Calculated properties

| Compound | Symmetry | Method | Mass density [g cm⁻³] | Decomposition energy (negative if stable) [meV atom⁻¹] | Cohesive energy [eV per atom] | Electronic DOS g(E_F) [per eV per atom] | experiment |
|---|---|---|---|---|---|---|---|
| PtCo | Cmcm | r2SCAN | 15.83 | 26 | 5.32 | 0.61 | PtCo (P4/mmm): density = 15.5 g/cm³ |